alpha-Al2O3 [R-3c], interstitial N, charge +2, spin 1/2, about C1 symmetry, nucleus: O with 1 N at 1.33 Å and 3 Al at 1.90 to 2.13 Å, 1.33 Å from the atom with the most spin | DD-PBE0 on HSE06 geometries (remark: a lower, rearranged state exists) | ¹⁷O isotropic hyperfine coupling constant: -11.2 MHz | anisotropic part b of the ¹⁷O hyperfine interaction (A∥ = a_iso + 2b): -20.8 MHz | quadrupolar coupling constant χ of oxygen-17: -11.5 MHz | Voronoi spin population of the atom: 0.097 electrons